Calculated properties

Compound, Symmetry, Method, Optical reflectivity R at 450 nm [%], Optical reflectivity R at 550 nm [%], Optical reflectivity R at 633 nm [%], Optical reflectivity R at 650 nm [%]
RhPdGa2, C2/m, r2SCAN, 46, 51, 52, 53
Ba2Zn2Si3, Cmcm, r2SCAN, 54, 56, 48, 48
Zr2PdZn6, P-3m1, r2SCAN, 51, 52, 57, 59
Y4MgAg3, Pmmm, r2SCAN, 41, 47, 50, 51
La3ScO, Pm-3m, r2SCAN+rVV10, 65, 70, 71, 70
LaRhSb, P63/mmc, r2SCAN+rVV10, 44, 35, 47, 47
BaCa2LaAu4, R-3m, r2SCAN, 20, 53, 70, 69
Hf2TiPt, P4/mmm, r2SCAN, 47, 58, 61, 60
BaPd3Ag9, C2/m, r2SCAN, 49, 55, 61, 62
HoMn2Si2, I4/mmm, r2SCAN, 47, 48, 50, 51
Sc5Rh4Sn, P4/mmm, r2SCAN, 38, 48, 55, 56
Ba2Pt4InSn3, P-4m2, r2SCAN, 41, 63, 64, 64
BaRuIn4, Pmma, r2SCAN, 51, 54, 55, 54
La4NiIn12, Im-3m, r2SCAN, 64, 69, 69, 69
YCu12, I4/mmm, r2SCAN, 57, 60, 68, 71
TaNb5Mo6, Immm, r2SCAN, 56, 53, 57, 58